Calculated properties

AgSbO2 [Pma2]; MACE-MPA-0+D3(BJ) (machine-learned potential); formation energy -0.9 eV/atom
HNbSSe [R3m], uniaxially strained by -1.5% along [11-20]; DFT-LDA (remark: doubtful); electron effective mass 0.64 m_e
MgNa2S3SeZr [Pm]; PET-OMAD-S (machine-learned potential); volume 21 Å³/atom
Ba2MnNPt [P4/mmm], external pressure of 4 GPa; r2SCAN+rVV10; magnetic moment 0.0 μB/atom
Ga3Ge2O14Sr3Ta [P321], (0001) plane strained biaxially by +3%, remaining dimensions unchanged; MACE-MPA-0 (machine-learned potential); energy relative to the unstrained cell 13.76 meV/atom; mean in-plane stress, positive in tension 4.927 GPa
HfPtS6V [P312]; rMGGAC; density of states within about 0.2 eV of the Fermi level 0.312 states/eV per atom; spin polarisation near the Fermi level 99.85 %; largest spin moment on one atom 1.293 μB
BGa3P4 [Amm2]; MACE-MPA-0 (machine-learned potential); elastic Debye temperature 420.1 K
CFeGaV [P-3m1]; MACE-MPA-0 (machine-learned potential); formation energy -0.2 eV/atom
Cs2O [R-3m]; rev-vdW-DF2; volume 33 Å³/atom
In8N7Sb [P-4m2]; r2SCAN meta-GGA; bulk modulus 114 GPa
GeSeTe, free-standing 2D crystal; rev-vdW-DF2; density of states within about 0.2 eV of the Fermi level 0.874 states/eV per atom
ordered GaP0.4As0.2Sb0.4 [R3m]; PET-MAD-S 1.6 (machine-learned potential); lowest optical phonon at the zone centre (negative if imaginary) 24.19 cm⁻¹
AgFeI4 [C2]; optB88-vdW; magnetic moment 0.0 μB/atom
BaIn2B2O7 [Cmcm]; r2SCAN+rVV10; electron effective mass 0.44 m_e
CaPdSn4 [Cmcm]; r2SCAN meta-GGA; volume 25 Å³/atom
Ag5AsGa [P4/mmm]; PET-OMat-S (machine-learned potential) (remark: without LO-TO splitting); highest zone-center phonon 160 cm-1
Hf2Se4Te2V [P3m1], using the Mo2VSe4Te2 cell parameters; optPBE-vdW; magnetic moment 0.1 μB/atom
ordered Hf0.5Zr0.25Ti0.25N [C2/m]; r2SCAN meta-GGA; computed band gap 0.0 eV
Ba4O12RuSn2Zr [R-3m]; HSEsol; magnetic moment 0.1 μB/atom
BaCdO2 [P4/nmm]; PET-OMat-S (machine-learned potential) (remark: without LO-TO splitting); highest zone-center phonon 454 cm-1
C22H32Se4 [P-1]; PBEsol+D3(BJ); computed band gap 1.3 eV
Be2Pb5S5Se2 [Cm]; SevenNet-l3i5 (machine-learned potential); shear modulus (Hill average) 9.16 GPa; Young's modulus (Hill average) 23.32 GPa; Poisson's ratio (Hill average) 0.273; longitudinal speed of sound in a polycrystal 2.252 km/s; transverse speed of sound in a polycrystal 1.257 km/s; elastic Debye temperature 137.1 K
As3B4GaPSb [P1], external pressure of 6 GPa; HSE06 hybrid DFT; volume 15 Å³/atom
Mg3P2 [C2/m], -1.6% biaxial strain in the (001) plane; DFT (PBEsol); computed band gap 1.3 eV [experiment: unstrained Mg3P2 (Ia-3): band gap 1.6 eV (approximate value)]